Relaxed structures from a DFT study of S on O's site next to Y on Hf's site in HfO2 (P21/c)

They can include metastable forms and reference structures, such as a clean host or a free molecule. Learned potentials proposed many of the starting structures, and made any amorphous part.

A periodic cell (Hf47O95SY, charge +3), relaxed in HSE06:
144
Lattice="-4.2463 10.3485 -5.2284 4.2463 10.3485 5.2284 11.134 -5.1742 -5.2284" pbc="T T T"
Hf 7.751 7.612 -8.95
O 6.237 6.472 -7.997
O 6.581 3.81 -7.824
O 6.68 9.111 -7.703
O 3.428 6.858 -7.057
O 8.517 1.743 -7.022
Hf 5.047 2.766 -6.754
O 8.549 7.042 -6.798
Hf 0.002 7.993 -6.757
Hf 5.093 7.97 -6.749
Y 7.263 5.198 -6.397
Hf 2.202 10.566 -6.359
Hf 7.344 0.208 -6.304
Hf 2.209 5.39 -6.32
Hf 7.191 10.642 -6.309
O 9.049 -0.889 -6.009
O 3.92 4.292 -6.013
O -1.219 9.45 -5.971
O 3.903 9.467 -6.033
O 9.185 4.362 -5.893
O 8.821 9.214 -5.883
O 5.763 1.293 -5.361
O 0.642 11.678 -5.366
O 10.901 -3.84 -5.346
O 10.905 1.301 -5.332
O 0.642 6.506 -5.348
S 8.596 7.736 -5.265
O 10.88 11.646 -5.327
O 5.724 11.729 -5.342
O 5.83 6.516 -5.201
O 6.178 3.779 -5.091
O 1.125 9.025 -5.125
O 6.163 9.098 -5.092
O 2.952 11.252 -4.482
O 8.101 11.252 -4.484
O 8.096 0.91 -4.44
O 2.955 6.065 -4.434
O -2.179 11.261 -4.335
Hf -0.449 10.135 -4.152
Hf 9.783 15.295 -4.156
Hf 9.778 -0.204 -4.141
Hf 10.083 4.832 -4.122
Hf 4.637 4.942 -4.127
Hf 4.594 10.166 -4.13
Hf 9.844 10.235 -4.085
Hf 1.839 12.751 -3.767
Hf 12.097 2.282 -3.683
Hf 6.893 2.378 -3.703
Hf 1.764 7.547 -3.713
Hf 12.073 7.539 -3.728
Hf 6.875 12.734 -3.703
Hf 12.049 12.737 -3.695
Hf 6.636 7.673 -3.598
O 8.533 8.705 -3.454
O 8.612 -1.697 -3.389
O 3.46 3.468 -3.391
O 8.596 3.625 -3.401
O 3.472 8.648 -3.383
O 3.507 13.849 -3.409
O 8.54 13.84 -3.398
O -1.672 8.697 -3.343
O -1.611 13.829 -3.296
O 5.338 1.257 -2.756
O 10.458 6.414 -2.811
O 0.258 11.63 -2.773
O 10.434 1.279 -2.719
O 0.188 6.442 -2.729
O 5.241 6.432 -2.659
O 5.313 11.596 -2.721
O 10.47 11.587 -2.712
O 5.348 16.793 -2.742
O 5.813 -1.256 -2.521
O 0.667 3.912 -2.495
O 5.795 3.925 -2.507
O 11.003 3.872 -2.496
O 0.675 9.106 -2.506
O 5.745 9.086 -2.456
O 10.882 9.075 -2.525
O 0.786 14.288 -2.533
O 5.808 14.264 -2.496
O 7.719 6.712 -2.118
O 7.641 11.996 -1.853
O 2.544 12.056 -1.852
O 12.831 1.564 -1.828
O 2.526 1.677 -1.814
O 7.655 1.725 -1.843
O 2.484 6.88 -1.805
O 12.76 6.883 -1.842
O 2.563 17.213 -1.838
Hf 9.359 7.94 -1.56
Hf -0.588 13.087 -1.618
Hf -0.901 2.793 -1.53
Hf 4.224 2.79 -1.534
Hf 9.323 2.857 -1.537
Hf 4.177 7.936 -1.464
Hf -0.877 7.969 -1.515
Hf 4.252 13.157 -1.517
Hf 1.329 0.213 -1.061
Hf 1.329 5.368 -1.096
Hf 6.454 5.381 -1.101
Hf 11.61 5.387 -1.079
Hf 1.445 10.529 -1.12
Hf 6.441 10.56 -1.054
Hf 1.387 15.769 -1.08
O 3.032 4.254 -0.764
O 8.138 4.281 -0.766
O 13.291 4.259 -0.788
O 8.127 9.364 -0.809
O 3.089 9.457 -0.752
O 3.044 14.623 -0.776
O 10.017 6.508 -0.163
O -0.072 11.594 -0.167
O 4.888 6.488 -0.085
O 4.891 11.674 -0.097
O 0.235 3.835 0.129
O 5.38 3.853 0.093
O 10.477 3.869 0.099
O 0.375 8.935 0.132
O 5.375 9.006 0.143
O 10.492 9.006 0.09
O 0.189 14.203 0.063
O 5.37 14.19 0.12
O 0.24 19.353 0.107
O 7.263 6.149 0.7
O 2.109 6.015 0.777
O 12.338 6.069 0.769
O 2.13 11.214 0.815
O 7.23 11.242 0.766
O 2.092 16.42 0.792
Hf 3.817 4.955 1.081
Hf 8.929 4.985 1.078
Hf 3.821 10.121 1.136
Hf 8.926 10.12 1.066
Hf 3.81 15.31 1.09
Hf 6.038 7.555 1.536
Hf 11.154 7.554 1.515
Hf 6.016 12.708 1.536
O 2.632 8.6 1.845
O 2.594 13.837 1.825
O 7.721 8.682 1.855
O 4.473 6.421 2.521
O 4.451 11.603 2.519
O 4.934 9.091 2.759
Hf 3.37 7.957 3.708

A periodic cell (Hf47O95SY, charge +1), relaxed in HSE06:
144
Lattice="-4.2463 10.3485 -5.2284 4.2463 10.3485 5.2284 11.134 -5.1742 -5.2284" pbc="T T T"
Y 7.662 7.767 -8.991
O 6.194 6.403 -7.836
O 6.637 3.847 -7.721
O 6.592 9.178 -7.687
S 9.098 5.93 -7.633
O 8.522 1.663 -7.076
O 3.38 6.885 -7.039
Hf 5.049 2.751 -6.763
Hf -0.009 8 -6.742
Hf 5.082 7.973 -6.733
Hf 7.296 0.211 -6.334
Hf 2.209 5.388 -6.318
Hf 2.232 10.57 -6.331
Hf 7.336 10.573 -6.311
Hf 7.116 5.239 -6.234
O 8.961 -0.907 -6.015
O 3.923 4.285 -6.007
O 9.016 9.339 -6.009
O -1.2 9.514 -5.953
O 3.92 9.463 -6.009
O 8.894 4.099 -5.863
O 10.924 -3.869 -5.378
O 10.916 6.528 -5.396
O 0.662 11.653 -5.355
O 5.736 1.323 -5.344
O 10.88 1.382 -5.346
O 0.641 6.507 -5.338
O 5.694 6.482 -5.277
O 5.78 11.673 -5.349
O 10.9 11.681 -5.346
O 6.177 3.822 -5.068
O 1.168 8.997 -5.114
O 6.239 9.001 -5.104
O 8.158 6.219 -4.691
O 8.058 0.938 -4.459
O 3.003 11.246 -4.459
O 8.106 11.234 -4.458
O 2.931 6.025 -4.412
Hf 9.725 -0.15 -4.152
Hf 9.774 4.962 -4.163
Hf 4.609 4.946 -4.081
Hf -0.301 10.074 -4.106
Hf 4.682 10.122 -4.134
Hf 9.788 10.111 -4.145
O -2.079 11.241 -4.084
Hf 9.795 15.308 -4.121
Hf 6.88 2.382 -3.665
Hf 12.01 2.393 -3.718
Hf 1.787 7.522 -3.683
Hf 6.899 7.54 -3.712
Hf 12.026 7.539 -3.707
Hf 6.889 12.712 -3.718
Hf 12.034 12.698 -3.7
Hf 1.875 12.751 -3.733
O 8.607 -1.702 -3.406
O 3.457 3.439 -3.361
O -1.589 8.562 -3.446
O 3.492 8.637 -3.405
O 8.576 8.677 -3.372
O 3.545 13.85 -3.378
O 8.592 13.814 -3.412
O 8.527 3.591 -3.314
O -1.553 13.873 -3.315
O 10.45 6.434 -2.757
O 0.436 11.639 -2.786
O 5.325 1.264 -2.724
O 10.438 1.311 -2.748
O 0.213 6.419 -2.716
O 5.333 6.423 -2.71
O 5.334 11.598 -2.731
O 10.432 11.575 -2.736
O 5.319 16.8 -2.726
O 5.805 -1.247 -2.5
O 0.674 3.904 -2.511
O 5.769 3.91 -2.469
O 10.925 3.927 -2.508
O 0.701 9.079 -2.484
O 5.81 9.075 -2.489
O 10.913 9.071 -2.514
O 0.787 14.309 -2.484
O 5.85 14.276 -2.502
O 7.698 6.787 -1.902
O 7.67 1.688 -1.839
O 12.78 1.677 -1.84
O 2.543 6.87 -1.822
O 12.774 6.862 -1.841
O 7.631 12.014 -1.839
O 2.604 12.07 -1.8
O 2.53 17.266 -1.81
O 2.472 1.693 -1.717
Hf -0.925 2.822 -1.543
Hf 4.207 2.782 -1.486
Hf 9.363 2.826 -1.521
Hf -0.935 7.977 -1.521
Hf 4.244 7.967 -1.525
Hf 9.352 7.967 -1.536
Hf 4.276 13.16 -1.509
Hf -0.709 13.252 -1.547
Hf 1.278 0.151 -1.125
Hf 1.314 5.406 -1.095
Hf 6.465 5.376 -1.082
Hf 11.596 5.386 -1.095
Hf 6.447 10.541 -1.073
Hf 1.385 10.588 -1.105
Hf 1.388 15.777 -1.074
O 3.01 4.273 -0.759
O 13.303 4.279 -0.773
O 8.14 9.419 -0.763
O 3.056 9.458 -0.793
O 3.086 14.664 -0.79
O 8.144 4.255 -0.732
O 4.906 6.503 -0.116
O 10.034 6.499 -0.126
O 4.898 11.669 -0.104
O 0.116 3.984 0.01
O 5.353 3.844 0.123
O 10.496 3.845 0.105
O 5.36 9.011 0.129
O 10.473 9.017 0.115
O 0.206 9.069 0.107
O 0.27 14.221 0.112
O 5.385 14.179 0.126
O 0.257 19.383 0.138
O 2.067 6.07 0.783
O 7.234 6.092 0.78
O 12.352 6.069 0.793
O 2.085 11.236 0.784
O 7.205 11.232 0.809
O 2.089 16.39 0.8
Hf 3.798 4.991 1.082
Hf 8.944 4.977 1.091
Hf 3.782 10.131 1.082
Hf 8.913 10.135 1.092
Hf 3.81 15.306 1.091
Hf 6.035 7.548 1.523
Hf 11.145 7.554 1.521
Hf 6 12.706 1.549
O 2.596 8.65 1.831
O 2.598 13.82 1.82
O 7.713 8.68 1.865
O 4.46 6.452 2.498
O 4.44 11.586 2.493
O 4.915 9.094 2.738
Hf 3.332 7.957 3.704

A periodic cell (Hf47O95SY, charge -1), relaxed in HSE06:
144
Lattice="-4.2463 10.3485 -5.2284 4.2463 10.3485 5.2284 11.134 -5.1742 -5.2284" pbc="T T T"
Y 7.78 7.621 -8.953
O 6.124 6.319 -7.892
O 6.657 3.834 -7.717
O 6.58 9.223 -7.74
O 8.508 1.719 -7.016
O 3.378 6.901 -7.024
Hf 5.052 2.747 -6.761
Hf 0.015 7.982 -6.76
Hf 5.151 7.95 -6.758
Hf 7.321 0.199 -6.32
Hf 2.219 5.388 -6.318
S 8.242 7.307 -6.348
Hf 2.22 10.543 -6.304
Hf 7.375 10.579 -6.332
Hf 7.16 5.189 -6.228
O 9.266 9.741 -6.118
O 9.011 -0.886 -6.039
O 3.925 4.293 -6.025
O 9.016 4.331 -6.039
O -1.17 9.466 -6.042
O 3.925 9.456 -6.037
O 10.845 -3.872 -5.396
O 5.779 11.677 -5.356
O 5.742 1.304 -5.343
O 10.882 1.365 -5.341
O 0.645 6.51 -5.342
O 5.658 6.454 -5.285
O 10.952 6.532 -5.32
O 0.647 11.678 -5.329
O 10.943 11.728 -5.316
O 6.164 3.762 -5.081
O 1.135 9.011 -5.116
O 6.219 9.028 -5.11
O 8.028 0.829 -4.406
O 2.913 6.014 -4.393
O -2.159 11.128 -4.405
O 2.958 11.209 -4.424
O 8.063 11.195 -4.4
Hf 4.68 10.112 -4.15
Hf 9.807 10.158 -4.157
Hf 9.777 -0.192 -4.148
Hf 4.636 4.962 -4.094
Hf 9.743 4.961 -4.124
O 7.873 5.737 -4.142
Hf -0.451 10.14 -4.142
Hf 9.789 15.31 -4.141
Hf 6.935 7.507 -3.757
Hf 6.889 2.341 -3.669
Hf 12.018 2.399 -3.711
Hf 12.036 7.54 -3.688
Hf 1.768 7.551 -3.689
Hf 1.801 12.727 -3.719
Hf 6.876 12.717 -3.718
Hf 12.032 12.723 -3.688
O 8.665 3.341 -3.455
O 8.651 8.6 -3.477
O 8.631 -1.756 -3.437
O 3.481 3.438 -3.392
O -1.621 8.614 -3.412
O 3.489 8.625 -3.418
O -1.446 13.802 -3.367
O 3.534 13.783 -3.45
O 8.602 13.785 -3.427
O 5.317 1.24 -2.713
O 10.462 1.305 -2.741
O 0.199 6.436 -2.715
O 5.308 6.427 -2.704
O 10.429 6.437 -2.736
O 0.219 11.636 -2.703
O 5.316 11.594 -2.738
O 10.442 11.588 -2.725
O 5.326 16.77 -2.736
O 5.814 -1.259 -2.509
O 0.693 3.924 -2.518
O 5.796 3.908 -2.487
O 10.915 3.95 -2.517
O 0.679 9.106 -2.493
O 5.809 9.082 -2.514
O 10.934 9.088 -2.512
O 0.853 14.345 -2.509
O 5.816 14.267 -2.508
O 2.503 1.719 -1.784
O 7.631 1.717 -1.785
O 12.73 1.794 -1.797
O 2.512 6.906 -1.797
O 12.753 6.892 -1.814
O 7.607 6.961 -1.782
O 2.518 12.083 -1.805
O 7.599 12.055 -1.818
O 2.539 17.262 -1.822
Hf -0.895 2.809 -1.53
Hf 4.226 2.801 -1.505
Hf 9.37 2.788 -1.54
Hf -0.906 7.995 -1.521
Hf 4.245 7.971 -1.535
Hf 9.353 7.977 -1.54
Hf 4.246 13.152 -1.532
Hf -0.658 13.27 -1.502
Hf 1.335 0.21 -1.057
Hf 1.319 5.397 -1.082
Hf 6.473 5.402 -1.109
Hf 11.579 5.39 -1.093
Hf 6.441 10.541 -1.096
Hf 1.347 10.565 -1.072
Hf 1.387 15.797 -1.071
O 3.045 4.31 -0.789
O 8.198 4.329 -0.847
O 13.295 4.308 -0.814
O 3.067 9.484 -0.804
O 8.188 9.503 -0.83
O 3.094 14.678 -0.809
O 4.902 6.52 -0.11
O 10.006 6.506 -0.126
O 4.888 11.677 -0.124
O 0.177 3.929 0.029
O 5.376 3.847 0.103
O 10.489 3.838 0.1
O 0.217 9.039 0.104
O 5.378 9.019 0.112
O 10.478 9.002 0.106
O 0.323 14.226 0.127
O 5.381 14.177 0.109
O 0.235 19.375 0.129
O 2.06 6.041 0.823
O 7.198 6.033 0.803
O 12.301 6.023 0.804
O 2.099 11.22 0.814
O 7.193 11.21 0.803
O 2.11 16.408 0.82
Hf 3.817 4.984 1.089
Hf 8.925 4.966 1.07
Hf 3.806 10.137 1.091
Hf 8.917 10.132 1.078
Hf 3.818 15.304 1.09
Hf 11.155 7.545 1.527
Hf 6.027 7.553 1.522
Hf 6.016 12.71 1.532
O 2.622 8.639 1.803
O 7.751 8.624 1.793
O 2.625 13.807 1.806
O 4.45 6.46 2.512
O 4.454 11.61 2.488
O 4.934 9.099 2.733
Hf 3.353 7.99 3.705

A periodic cell (Hf47O95SY, charge +3), relaxed in DD-r2SCAN (22% exact exchange):
144
Lattice="-4.2408 10.328 -5.2028 4.2408 10.328 5.2028 11.0645 -5.164 -5.2028" pbc="T T T"
Hf 7.685 7.6 -8.904
O 6.169 6.464 -7.953
O 6.528 3.808 -7.79
O 6.628 9.098 -7.667
O 8.438 1.763 -6.969
O 3.369 6.87 -7.003
O 8.481 7.041 -6.772
Hf 5.003 2.762 -6.72
Hf -0.019 7.977 -6.723
Hf 5.045 7.954 -6.714
Y 7.211 5.196 -6.368
Hf 7.285 0.209 -6.275
Hf 2.174 5.379 -6.289
Hf 2.169 10.545 -6.328
Hf 7.132 10.619 -6.276
O 8.998 -0.863 -5.998
O 3.895 4.308 -6.002
O -1.22 9.453 -5.958
O 3.878 9.475 -6.022
O 9.136 4.373 -5.88
O 8.761 9.198 -5.856
O 10.823 -3.829 -5.314
O 5.709 1.294 -5.331
O 10.826 1.306 -5.3
O 0.612 6.498 -5.317
O 10.801 11.628 -5.299
O 0.614 11.66 -5.337
O 5.67 11.708 -5.31
O 5.77 6.508 -5.175
S 8.533 7.725 -5.234
O 6.134 3.771 -5.069
O 1.109 9.007 -5.105
O 6.117 9.08 -5.068
O 8.028 0.894 -4.402
O 2.906 6.032 -4.392
O 2.902 11.207 -4.437
O 8.034 11.219 -4.448
O -2.195 11.225 -4.298
Hf 9.717 -0.199 -4.119
Hf 10.023 4.833 -4.106
Hf 4.599 4.936 -4.106
Hf -0.459 10.121 -4.132
Hf 4.559 10.151 -4.107
Hf 9.781 10.221 -4.064
Hf 9.721 15.271 -4.135
Hf 12.021 2.283 -3.667
Hf 6.844 2.379 -3.685
Hf 1.74 7.538 -3.695
Hf 12 7.531 -3.71
Hf 1.816 12.731 -3.749
Hf 6.825 12.714 -3.684
Hf 11.975 12.717 -3.678
Hf 6.582 7.658 -3.58
O 8.569 -1.709 -3.39
O 3.444 3.442 -3.393
O 8.548 3.613 -3.397
O 3.459 8.608 -3.387
O 8.481 8.681 -3.448
O 3.492 13.803 -3.409
O 8.498 13.797 -3.399
O -1.662 8.662 -3.345
O -1.607 13.795 -3.295
O 10.39 6.405 -2.793
O 0.243 11.605 -2.758
O 5.295 1.256 -2.738
O 10.364 1.279 -2.701
O 0.17 6.429 -2.711
O 5.268 11.574 -2.702
O 10.401 11.567 -2.694
O 5.303 16.761 -2.724
O 5.197 6.419 -2.641
O 5.78 -1.248 -2.513
O 0.66 3.908 -2.487
O 5.761 3.923 -2.498
O 10.945 3.869 -2.49
O 0.669 9.091 -2.5
O 10.823 9.062 -2.518
O 5.775 14.242 -2.488
O 0.775 14.264 -2.524
O 5.709 9.074 -2.444
O 7.666 6.707 -2.1
O 12.752 1.574 -1.807
O 2.491 1.696 -1.788
O 7.595 1.743 -1.816
O 2.444 6.894 -1.774
O 12.675 6.894 -1.813
O 7.582 11.994 -1.827
O 2.505 12.06 -1.821
O 2.525 17.203 -1.808
Hf 9.308 7.923 -1.551
Hf -0.593 13.062 -1.61
Hf -0.902 2.788 -1.52
Hf 4.198 2.784 -1.527
Hf 9.272 2.852 -1.529
Hf 4.147 7.922 -1.452
Hf -0.878 7.952 -1.508
Hf 4.225 13.131 -1.508
Hf 1.315 0.213 -1.056
Hf 1.314 5.357 -1.091
Hf 6.415 5.369 -1.095
Hf 11.546 5.377 -1.075
Hf 1.429 10.508 -1.118
Hf 1.371 15.736 -1.075
Hf 6.4 10.539 -1.049
O 3.027 4.27 -0.781
O 8.105 4.291 -0.774
O 13.234 4.272 -0.803
O 8.09 9.361 -0.818
O 3.09 9.472 -0.772
O 3.039 14.619 -0.79
O 9.958 6.499 -0.157
O -0.075 11.578 -0.165
O 4.855 6.481 -0.08
O 4.855 11.656 -0.09
O 0.237 3.83 0.124
O 5.356 3.846 0.089
O 10.43 3.861 0.093
O 0.379 8.921 0.124
O 5.35 8.989 0.14
O 10.444 8.99 0.084
O 0.19 14.178 0.06
O 5.347 14.163 0.115
O 0.242 19.315 0.102
O 7.214 6.123 0.714
O 2.082 5.987 0.788
O 12.262 6.04 0.782
O 2.1 11.169 0.834
O 7.179 11.204 0.78
O 2.063 16.366 0.809
Hf 3.8 4.953 1.075
Hf 8.888 4.98 1.074
Hf 3.803 10.108 1.131
Hf 8.883 10.106 1.062
Hf 3.794 15.286 1.085
Hf 6.007 7.547 1.53
Hf 11.098 7.546 1.507
Hf 5.985 12.689 1.529
O 2.637 8.565 1.815
O 7.698 8.649 1.832
O 2.6 13.79 1.798
O 4.449 6.408 2.512
O 4.426 11.581 2.512
O 4.92 9.078 2.742
Hf 3.363 7.942 3.689

A periodic cell (Hf47O95SY, charge +1), relaxed in DD-r2SCAN (22% exact exchange):
144
Lattice="-4.2408 10.328 -5.2028 4.2408 10.328 5.2028 11.0645 -5.164 -5.2028" pbc="T T T"
Y 7.6 7.755 -8.958
O 6.133 6.39 -7.8
O 6.587 3.842 -7.69
O 6.541 9.167 -7.658
S 9.024 5.911 -7.611
O 8.449 1.676 -7.036
O 3.329 6.895 -6.99
Hf 5.007 2.745 -6.733
Hf -0.025 7.981 -6.714
Hf 5.039 7.957 -6.704
Hf 7.241 0.21 -6.309
Hf 2.179 5.377 -6.292
Hf 2.203 10.548 -6.306
Hf 7.28 10.552 -6.285
Hf 7.06 5.228 -6.206
O 8.912 -0.885 -6.007
O 3.901 4.3 -5.999
O 8.962 9.329 -6.001
O 3.9 9.468 -6.003
O -1.197 9.512 -5.946
O 8.835 4.094 -5.839
O 10.842 -3.86 -5.352
O 10.84 6.515 -5.373
O 5.687 1.324 -5.319
O 10.804 1.383 -5.32
O 0.617 6.5 -5.311
O 5.645 6.473 -5.251
O 0.64 11.635 -5.33
O 5.73 11.653 -5.321
O 10.824 11.66 -5.321
O 1.156 8.98 -5.099
O 6.201 8.983 -5.088
O 6.132 3.813 -5.048
O 8.1 6.203 -4.666
O 7.995 0.922 -4.426
O 2.887 5.993 -4.374
O 2.96 11.203 -4.422
O 8.042 11.197 -4.427
Hf 9.669 -0.144 -4.136
Hf 4.574 4.941 -4.062
Hf 9.718 4.956 -4.148
Hf -0.306 10.061 -4.097
Hf 4.65 10.108 -4.118
Hf 9.732 10.095 -4.132
O -2.091 11.206 -4.082
Hf 9.735 15.283 -4.105
Hf 6.834 2.383 -3.651
Hf 11.941 2.393 -3.705
Hf 1.766 7.515 -3.67
Hf 6.853 7.531 -3.698
Hf 11.955 7.529 -3.696
Hf 1.856 12.732 -3.721
Hf 6.844 12.692 -3.704
Hf 11.963 12.678 -3.687
O -1.581 8.536 -3.45
O 8.571 -1.716 -3.412
O 3.445 3.413 -3.367
O 3.481 8.6 -3.413
O 8.536 8.649 -3.373
O 3.537 13.8 -3.384
O 8.553 13.77 -3.416
O 8.482 3.577 -3.307
O -1.536 13.824 -3.326
O 0.426 11.618 -2.776
O 5.286 1.263 -2.711
O 10.372 1.311 -2.735
O 0.198 6.408 -2.704
O 5.293 6.41 -2.696
O 10.385 6.422 -2.745
O 5.294 11.575 -2.717
O 10.366 11.552 -2.724
O 5.28 16.768 -2.712
O 5.777 -1.24 -2.498
O 0.67 3.902 -2.509
O 5.739 3.908 -2.463
O 10.872 3.923 -2.506
O 0.696 9.066 -2.483
O 5.782 9.062 -2.485
O 10.86 9.058 -2.513
O 0.784 14.285 -2.484
O 5.822 14.254 -2.499
O 7.645 6.791 -1.882
O 7.613 1.707 -1.815
O 12.702 1.692 -1.821
O 2.509 6.884 -1.797
O 12.692 6.87 -1.821
O 7.573 12.013 -1.817
O 2.569 12.074 -1.773
O 2.497 17.256 -1.786
O 2.442 1.712 -1.696
Hf -0.704 13.219 -1.55
Hf -0.924 2.815 -1.541
Hf 4.185 2.776 -1.484
Hf 9.315 2.821 -1.516
Hf -0.932 7.96 -1.52
Hf 4.221 7.951 -1.521
Hf 9.306 7.951 -1.533
Hf 4.255 13.133 -1.505
Hf 1.271 0.154 -1.121
Hf 1.304 5.396 -1.098
Hf 6.429 5.364 -1.079
Hf 11.534 5.375 -1.095
Hf 6.411 10.519 -1.071
Hf 1.376 10.565 -1.105
Hf 1.378 15.744 -1.075
O 3.01 4.291 -0.783
O 13.248 4.29 -0.792
O 8.11 9.42 -0.778
O 3.058 9.464 -0.813
O 3.087 14.661 -0.812
O 8.114 4.267 -0.744
O 4.877 6.496 -0.115
O 9.978 6.49 -0.125
O 4.869 11.651 -0.102
O 0.12 3.978 -0.002
O 5.334 3.836 0.113
O 10.453 3.838 0.095
O 5.341 8.994 0.12
O 10.43 9 0.104
O 0.213 9.051 0.094
O 0.275 14.191 0.098
O 5.367 14.152 0.116
O 0.262 19.345 0.13
O 2.044 6.038 0.793
O 12.278 6.04 0.802
O 7.186 6.062 0.794
O 2.062 11.193 0.794
O 7.158 11.192 0.819
O 2.067 16.34 0.807
Hf 3.785 4.987 1.071
Hf 8.907 4.972 1.083
Hf 3.77 10.117 1.074
Hf 8.875 10.12 1.083
Hf 3.796 15.282 1.08
Hf 6.007 7.54 1.513
Hf 11.094 7.545 1.509
Hf 5.974 12.687 1.536
O 2.605 8.615 1.798
O 7.696 8.644 1.834
O 2.606 13.774 1.786
O 4.44 6.438 2.486
O 4.42 11.565 2.482
O 4.906 9.081 2.717
Hf 3.33 7.942 3.682

A periodic cell (Hf47O95SY, charge -1), relaxed in DD-r2SCAN (22% exact exchange):
144
Lattice="-4.2408 10.328 -5.2028 4.2408 10.328 5.2028 11.0645 -5.164 -5.2028" pbc="T T T"
Y 7.715 7.608 -8.911
O 6.064 6.305 -7.848
O 6.605 3.831 -7.684
O 6.528 9.208 -7.703
O 8.43 1.738 -6.962
O 3.326 6.909 -6.971
Hf 5.008 2.741 -6.726
Hf 5.103 7.935 -6.722
Hf -0.004 7.964 -6.725
Hf 7.262 0.198 -6.288
Hf 2.187 5.376 -6.286
S 8.181 7.297 -6.306
Hf 2.187 10.522 -6.273
Hf 7.318 10.555 -6.299
Hf 7.106 5.18 -6.2
O 9.211 9.734 -6.102
O 8.961 -0.861 -6.027
O 3.9 4.306 -6.012
O 8.962 4.342 -6.021
O -1.168 9.471 -6.032
O 3.898 9.459 -6.025
O 10.767 -3.863 -5.364
O 5.691 1.306 -5.31
O 10.805 1.365 -5.308
O 5.61 6.447 -5.254
O 0.619 6.501 -5.309
O 10.878 6.519 -5.288
O 0.62 11.659 -5.297
O 5.727 11.657 -5.323
O 10.866 11.706 -5.283
O 6.122 3.754 -5.06
O 1.118 8.993 -5.094
O 6.174 9.013 -5.087
O 7.958 0.808 -4.364
O 2.87 5.984 -4.352
O -2.178 11.082 -4.365
O 2.914 11.169 -4.384
O 7.997 11.155 -4.362
Hf 9.716 -0.187 -4.126
Hf 4.6 4.956 -4.072
Hf 9.681 4.958 -4.103
O 7.81 5.717 -4.102
Hf -0.46 10.124 -4.119
Hf 4.645 10.098 -4.128
Hf 9.747 10.141 -4.135
Hf 9.729 15.283 -4.12
Hf 6.842 2.343 -3.651
Hf 11.945 2.398 -3.691
Hf 1.745 7.541 -3.67
Hf 6.886 7.499 -3.736
Hf 11.964 7.529 -3.668
Hf 1.779 12.707 -3.702
Hf 6.829 12.696 -3.7
Hf 11.959 12.702 -3.669
O 8.624 3.32 -3.455
O 8.607 8.573 -3.467
O 8.593 -1.772 -3.439
O 3.467 3.411 -3.393
O -1.609 8.577 -3.411
O 3.474 8.59 -3.417
O 3.52 13.737 -3.449
O 8.562 13.739 -3.427
O -1.433 13.756 -3.366
O 5.275 1.238 -2.693
O 10.396 1.302 -2.721
O 0.182 6.423 -2.695
O 5.266 6.414 -2.685
O 10.362 6.425 -2.716
O 0.206 11.609 -2.685
O 5.274 11.57 -2.718
O 10.375 11.565 -2.706
O 5.285 16.736 -2.715
O 5.783 -1.252 -2.5
O 0.687 3.92 -2.509
O 5.764 3.903 -2.479
O 10.858 3.946 -2.51
O 0.673 9.09 -2.484
O 5.779 9.066 -2.506
O 10.877 9.074 -2.504
O 5.785 14.242 -2.5
O 0.846 14.321 -2.501
O 2.468 1.739 -1.754
O 7.572 1.738 -1.758
O 12.647 1.81 -1.768
O 2.479 6.915 -1.768
O 12.669 6.9 -1.786
O 7.55 6.968 -1.755
O 2.485 12.082 -1.777
O 7.54 12.055 -1.789
O 2.506 17.25 -1.794
Hf -0.896 2.802 -1.521
Hf 4.201 2.794 -1.496
Hf 9.319 2.782 -1.532
Hf -0.907 7.977 -1.51
Hf 4.22 7.954 -1.525
Hf 9.302 7.961 -1.529
Hf 4.22 13.124 -1.523
Hf -0.657 13.239 -1.496
Hf 1.322 0.206 -1.053
Hf 1.307 5.385 -1.076
Hf 6.436 5.389 -1.105
Hf 11.516 5.378 -1.088
Hf 1.335 10.541 -1.066
Hf 6.405 10.518 -1.09
Hf 1.374 15.764 -1.065
O 8.169 4.342 -0.86
O 3.041 4.324 -0.802
O 13.239 4.321 -0.828
O 3.064 9.488 -0.817
O 8.158 9.506 -0.84
O 3.09 14.67 -0.821
O 4.871 6.51 -0.104
O 9.949 6.497 -0.118
O 4.857 11.657 -0.117
O 0.178 3.922 0.025
O 5.356 3.839 0.098
O 10.442 3.829 0.095
O 0.22 9.02 0.1
O 5.356 9 0.108
O 10.432 8.985 0.102
O 5.359 14.149 0.104
O 0.325 14.195 0.122
O 0.237 19.334 0.123
O 2.036 6.009 0.84
O 7.151 6.002 0.817
O 12.227 5.99 0.819
O 2.076 11.178 0.83
O 7.144 11.168 0.819
O 2.086 16.356 0.835
Hf 3.801 4.98 1.086
Hf 8.885 4.961 1.067
Hf 3.791 10.121 1.088
Hf 8.876 10.117 1.076
Hf 3.803 15.279 1.087
Hf 6 7.542 1.514
Hf 11.102 7.534 1.52
Hf 5.987 12.69 1.525
O 2.627 8.601 1.777
O 7.732 8.587 1.767
O 2.63 13.761 1.78
O 4.429 6.446 2.507
O 4.431 11.585 2.483
O 4.923 9.083 2.716
Hf 3.346 7.971 3.688
